How well do first-principles methods describe Rh3InPbS2 (R-3m)?

Lattice constant a
- calculated, DFT-r2SCAN: 5.688 Å
- experiment: 5.62 Å (hexagonal)

Lattice constant c
- calculated, DFT-r2SCAN: 13.81 Å
- experiment: 13.69 Å (hexagonal)